{"formula": "BiSbO4", "sg": "Cm", "xc": "r2SCAN-L", "conduction-band effective mass [m₀]": 1.18}
{"formula": "Pb5SeTe4", "sg": "R3m", "xc": "HISS", "conduction-band effective mass [m₀]": 0.35}
{"formula": "Li4CuAsBrCl", "sg": "Imm2, No. 44", "xc": "r²SCAN", "conduction-band effective mass [m₀]": 0.60}
{"formula": "Na4H4TeSSe2", "sg": "Cm, No. 8", "xc": "optPBE-vdW", "conduction-band effective mass [m₀]": 0.30}
{"formula": "NaLiTe", "sg": "F-43m, No. 216", "xc": "LDA+SOC", "conduction-band effective mass [m₀]": 0.22}
{"formula": "SrSnF6", "sg": "Fm-3m, No. 225", "xc": "PBEsol", "conduction-band effective mass [m₀]": 0.73}
{"formula": "LiZn2AlO4", "sg": "I-42m, No. 121", "xc": "PBEsol", "conduction-band effective mass [m₀]": 0.32}
{"formula": "Ba2CdO3", "sg": "C2/c, No. 15", "xc": "PBEsol", "conduction-band effective mass [m₀]": 0.40}
{"formula": "Ga2Al4InP7", "sg": "Cm, No. 8", "xc": "r²SCAN", "remark": "doubtful", "conduction-band effective mass [m₀]": 0.36}
{"formula": "MgCd2ZnS4", "sg": "R3m", "xc": "r2SCAN+D4", "conduction-band effective mass [m₀]": 0.19}
{"formula": "Cs2MgI3Br", "sg": "Immm, No. 71", "xc": "PBEsol", "conduction-band effective mass [m₀]": 0.40}
{"formula": "Zn2Hg2SeTe3", "sg": "P3m1", "xc": "MVS", "conduction-band effective mass [m₀]": 0.14}
{"formula": "Li2ScAlO4", "sg": "I-42m", "xc": "TASK", "conduction-band effective mass [m₀]": 3.07}
{"formula": "CaZrH6", "sg": "Fm-3m, No. 225", "xc": "TASK", "conduction-band effective mass [m₀]": 1.67}
{"formula": "InBr2I", "sg": "C2/m", "xc": "rVV10", "conduction-band effective mass [m₀]": 0.41}
{"formula": "Na3Tl2Br5", "sg": "C2/m, No. 12", "xc": "r²SCAN", "conduction-band effective mass [m₀]": 0.79}
{"formula": "La2PbTiO6", "sg": "R-3", "xc": "MS0", "remark": "doubtful", "conduction-band effective mass [m₀]": 2.74}
{"formula": "PbSc2HfO6", "sg": "R3, No. 146", "xc": "optB88-vdW", "conduction-band effective mass [m₀]": 1.12}
{"formula": "CuAgGe2N2O2", "sg": "Pm, No. 6", "xc": "r²SCAN", "conduction-band effective mass [m₀]": 0.48}
{"formula": "Ba2AuP", "sg": "Fm-3m, No. 225", "xc": "r²SCAN", "conduction-band effective mass [m₀]": 0.17}
{"formula": "potassium yttrium tetrafluoride", "sg": "P4/mmm, No. 123", "xc": "r²SCAN", "conduction-band effective mass [m₀]": 0.70}
{"formula": "CaCu2SiS4", "sg": "I-42m, No. 121", "xc": "r²SCAN", "remark": "doubtful: two programs disagree under PBEsol", "conduction-band effective mass [m₀]": 0.92}
{"formula": "Ga2B2N3As", "sg": "Cm, No. 8", "xc": "HSE06", "conduction-band effective mass [m₀]": 0.29}
{"formula": "CdMgZn3S2Te3", "sg": "Cm, No. 8", "xc": "SOGGA", "conduction-band effective mass [m₀]": 0.13}